Computed values

Task: estimate the DFT (PBEsol) result for monoclinic Ca2SiO4 (P21/c, monoclinic).
Answer: shortest Ca–X distance (X in the first shell) 2.283 Å and longest Ca–neighbour distance in the first coordination sphere 2.583 Å

Task: estimate the DFT (PBE) result for hexagonal Co4LuB (P6/mmm, hexagonal) (ferromagnetically ordered).
Answer: magnetic moment 0.60 μB per atom
When Co4LuB (P6/mmm) is measured, the saturation moment per atom is 0.357 μB.

Q: What does r2SCAN0 give for trigonal Zn2HgMgO4 (P3m1, trigonal) (+2.25% shear deformation between [0001] and [1-100])?
A: The computed bandgap is 1.82 eV.

Q: What does DFT (PBE) give for monoclinic InScSiGeO7 (C2, monoclinic) (C2 chemical order, 100% hetero-pairs) (remark: doubtful)?
A: The hole effective mass m_h* harmonically averaged over directions is 2.184 m0.

Q: What does RPBE give for tetragonal ZrO2 ((100) biaxial strain, ε_∥ = -4.5%, ε_⊥ = 0)?
A: The computed lowest direct band-gap energy E_dir is 4.189 eV.
Experimentally, ZrO2 (tetragonal, P42/nmc) has a smallest direct gap of 5.87 eV (film, nanostructure, 5 nm layers in Al2O3 nanolaminate, Al2O3 absorption subtracted, optical transmission and reflection).

Task: estimate the AM05 result for Cs2NaAlF6 (Fm-3m) (remark: doubtful).
Answer: hole effective mass m_h* harmonically averaged over directions 3.122 m0

Task: estimate the CHGNet 0.3.0 (machine-learned potential) result for tetragonal RuSrO3 (I4/mcm, tetragonal) (uniaxially strained by +3% along [110]).
Answer: E_strain 4.774 meV per atom and applied uniaxial stress (σ > 0 for tension) 3.880 GPa

Task: estimate the DFT (LDA) result for monoclinic GaSc2Y3N6 (Cm, monoclinic).
Answer: conduction-band effective mass 0.22 m0